## Tl$_8$Rb$_2$S$_5$ in I422, tetragonal
r2SCAN+rVV10 results
magnetic moment: 0.00 μB/atom

## FeTeSe in P213
DFT (r2SCAN) results
magnetic moment: 0.00 μB/atom

## PdAg$_2$Cl$_4$ in P2$_1$/c, monoclinic
r2SCAN+rVV10 results
magnetic moment: 0.00 μB/atom

## MnCs$_2$I$_6$ in Fm$\bar{3}$m, cubic
r2SCAN+U results
magnetic moment: 0.34 μB/atom

## double perovskite MoNiBa$_2$O$_6$
DFT (PBE) results
magnetic moment: 0.00 μB/atom

## Ba$_5$Te$_3$F$_4$ in P4/mmm, tetragonal
r2SCAN+rVV10 results
magnetic moment: 0.00 μB/atom

## half-Heusler LiMgSb in F-43m
DFT (r2SCAN) results
magnetic moment: 0.00 μB/atom

## CoCu$_2$O$_4$ in P$\bar{1}$, triclinic
DFT (r2SCAN) results
magnetic moment: 0.00 μB/atom

## CrN$_3$H$_6$ in P6$_3$/m, hexagonal
r2SCAN+rVV10 results
magnetic moment: 0.00 μB/atom

## Cu$_3$Ni in Pm$\bar{3}$m, cubic
DFT (r2SCAN) results
magnetic moment: 0.00 μB/atom

## Ca2ZrO4 in P21/c
DFT (r2SCAN) results
magnetic moment: 0.00 μB/atom

## Ru$_2$CaGe$_2$ in Fddd, orthorhombic
DFT (PBE) results
magnetic moment: 0.00 μB/atom

## AuCuBaO$_4$ in C2/m, monoclinic
DFT (r2SCAN) results
magnetic moment: 0.00 μB/atom

## NaLu2TaO4F4 in I-4
DFT (r2SCAN) results
magnetic moment: 0.00 μB/atom

## LiMnTe2 in Cm
DFT (r2SCAN) results
magnetic moment: 0.00 μB/atom

## Hg$_2$BrCl in P2$_1$3, cubic
r2SCAN+rVV10 results
magnetic moment: 0.00 μB/atom

## Co$_4$MnLu in P6/mmm, hexagonal
DFT (r2SCAN) results
magnetic moment: 1.60 μB/atom

## AuLa$_3$O$_4$ in P4/mmm, tetragonal
hybrid DFT (HSE06) results
magnetic moment: 0.00 μB/atom

## FeTiSb in F$\bar{4}$3m, cubic
DFT (r2SCAN) results
magnetic moment: 0.33 μB/atom

## Os$_2$RbP$_2$ in I4/mmm, tetragonal
r2SCAN+rVV10 results
magnetic moment: 0.00 μB/atom

## L21 Ni$_2$MgSb
r2SCAN+rVV10 results
magnetic moment: 0.00 μB/atom

## CrLiRbO$_4$ in P31c, trigonal
DFT (PBE) results
magnetic moment: 0.00 μB/atom

## Re$_2$Sr$_3$O$_9$ in R$\bar{3}$m, rhombohedral
DFT (PBE) results
magnetic moment: 0.00 μB/atom

## scheelite-type KTcO4 in I41/a
DFT (r2SCAN) results
magnetic moment: 0.00 μB/atom

## MnO$_2$ in Cmcm, orthorhombic
r2SCAN+U results
magnetic moment: 0.00 μB/atom

## Hg$_2$Bi$_2$Te$_3$ in P$\bar{3}$m1, trigonal
r2SCAN+rVV10 results
magnetic moment: 0.00 μB/atom

## CuLuBaSeS$_2$ in Cmcm, orthorhombic
hybrid DFT (HSE06) results
magnetic moment: 0.00 μB/atom

## MnNa$_2$O$_3$ in C2/m, monoclinic
r2SCAN+U results
magnetic moment: 0.00 μB/atom

## VO$_2$F in Cm, monoclinic
r2SCAN+U+rVV10 results
magnetic moment: 0.00 μB/atom

## VNiK$_2$Cl$_6$ in P2$_1$/c, monoclinic
DFT (r2SCAN) results
magnetic moment: 0.10 μB/atom

## Y$_2$EuTe$_4$ in R$\bar{3}$m, rhombohedral
DFT (PBE) results
magnetic moment: 1.00 μB/atom

## BeSi$_4$As$_2$ in I4$_1$/amd, tetragonal
DFT (r2SCAN) results
magnetic moment: 0.00 μB/atom